First-principles data

Compound & System & Functional & Remark & Result \\
\hline
gas-phase reaction MoCpH(CO)3 → MoH(CO)3 + Cp & - & PBE0-D3(BJ) & not checked against measurements & bond dissociation enthalpy at 298 K 484.1 kJ/mol; reaction entropy at 298 K and 1 bar 213 J/(mol K) \\
the gas-phase reaction BiF → Bi + F & - & CCSD(T)//PBE0-D3(BJ) & not checked against measurements; spin-orbit coupling is treated only roughly & bond dissociation enthalpy at 298 K 365.1 kJ/mol \\
gas-phase reaction ZnMeBr → ZnBr + Me & - & CCSD(T)//PBE0-D3(BJ) & the same calculation in ωB97M-V missed its lab check & bond dissociation enthalpy at 298 K 322.5 kJ/mol \\
gas-phase reaction GeCl → Ge + Cl & - & PBE0-D3(BJ) & - & bond dissociation enthalpy at 298 K 392.7 kJ/mol; reaction entropy at 298 K and 1 bar 87 J/(mol K) \\
gas-phase reaction Fe(tfac)3 → Fe(tfac)2 + tfac & tfac: trifluoroacetylacetonato & ωB97M-V//PBE0-D3(BJ) & not checked against measurements; a ground state's spin is unsure & bond dissociation enthalpy at 298 K 210.8 kJ/mol; reaction free energy at 298 K and 1 bar 149 kJ/mol; reaction free energy at 500 K and 1 bar 104 kJ/mol; reaction free energy at 700 K and 1 bar 59 kJ/mol \\
the gas-phase reaction YCl3(NHMe2) → YCl3 + HNMe2 & - & ωB97M(2)//PBE0-D3(BJ) & not checked against measurements & bond dissociation enthalpy at 298 K 165.4 kJ/mol \\
gas-phase reaction GeMe3(NCO) → GeMe3 + NCO & - & ωB97M(2)//PBE0-D3(BJ) & not checked against measurements & bond dissociation enthalpy at 298 K 449.3 kJ/mol \\
gas-phase reaction Rh(allyl)(C2H4)2 → Rh(allyl)(C2H4) + C2H4 & - & ωB97M-V//PBE0-D3(BJ) & not checked against measurements & bond dissociation enthalpy at 298 K 120.1 kJ/mol; reaction free energy at 298 K and 1 bar 69 kJ/mol; reaction free energy at 500 K and 1 bar 34 kJ/mol; reaction free energy at 700 K and 1 bar 1 kJ/mol \\